First-principles data

Al3InP3Sb in Amm2, No. 38 / PET-OMat-S (machine-learned potential) (remark: without LO-TO splitting) / highest zone-center phonon 389 cm⁻¹